Simulation summary

r2SCAN predicts that AlInZnF6 (Imma) has a magnitude of the In quadrupole coupling constant of 110 MHz, a frequency of the uppermost In NQR line of 18.3 MHz, an electric field gradient V_zz at Al of 1.20 ×10²¹ V/m², a η_Q(Al) of 0.08, a magnitude of the Al quadrupole coupling constant of 4.27 MHz and a frequency of the uppermost Al NQR line of 1.28 MHz.

r2SCAN predicts that NiAs-type manganese selenide (P63/mmc) has an average QTAIM atomic volume of Mn of 12.1 Å3 and an average QTAIM atomic volume of Se of 27.4 Å3.

r2SCAN predicts that LaPdAl3 (I-4m2) has a λ_dip (reflectance) of 680 nm and a reflectivity at the dip wavelength of 48 %.

r2SCAN predicts that Mg2BiNa3O6 (C2/m) has a bulk elastic modulus of 100 GPa.

r2SCAN predicts that BiZr5 (Cmmm) has an average Zr Bader charge of 0.30 e and an average Bi Bader charge of -1.50 e.

r2SCAN predicts that BiSr2SbO6 (P21/c) has an energy above the ground-state hull of 5 meV per atom, a cohesive energy E_c of 4.78 eV/atom, a mass per unit volume of 6.80 g/cm3 and a heat of formation with spin-orbit effects included of -2.182 eV/atom.

r2SCAN gives Hf2TiAgN (P4/mmm) a N(E_F) of 0.37 per eV per atom.

r2SCAN gives AlCu2F6 (Pnnm) a nearest-neighbour bond length d(Al–F) of 1.80 Å and a nearest-neighbour bond length d(Cu–F) of 1.98 Å.

r2SCAN gives Tl4UO11C3 (C2/c) a hole effective mass along the b axis of 1.2 m_0, an effective mass of holes at an angle of 8° to [10−1] of 1.8 m_0 and an effective mass of holes at an angle of 18° to [101] of 3.5 m_0.

r2SCAN gives IrBiLi2O6 (R3) a nearest-neighbour bond length d(Ir–O) of 1.91 Å, a nearest-neighbour bond length d(Li–O) of 1.93 Å and a nearest-neighbour bond length d(Bi–O) of 2.14 Å.

r2SCAN predicts that barium tellurate (BaTeO4) (P21/c) has a modulus of elasticity in shear of 28.6 GPa, a Young's modulus of 73.3 GPa, a Poisson's ratio of 0.28, a mass per unit volume of 5.37 g/cm3, a bulk modulus B of 48.3 GPa and a universal anisotropy of 1.2.

r2SCAN gives AgMg2Ge (P4/mmm) an average QTAIM atomic volume of Mg of 6.3 Å3, an average QTAIM atomic volume of Ag of 30.1 Å3 and an average QTAIM atomic volume of Ge of 31.2 Å3.

r2SCAN predicts that Al4RhNi3 (P4/mmm) has a partial DOS of Ni 3d states at E_F per eV and Ni atom of 0.42, a partial DOS of Rh 4d states at E_F per eV and Rh atom of 0.24 and a partial DOS of Al 3p states at E_F per eV and Al atom of 0.20.

r2SCAN gives potassium gallium hydride (KGaH4) (Pnma) a calculated minimum direct band gap of 5.67 eV.

r²SCAN+rVV10 predicts that ordered Ba2SiTe2.5Se1.5 (P1) has an effective mass of electrons of 0.70 m_0.

r2SCAN gives Mg3CuIn (C2/m) an interband ε_2 at 3 eV of 8.2 and an interband ε_2 at 5 eV of 2.1.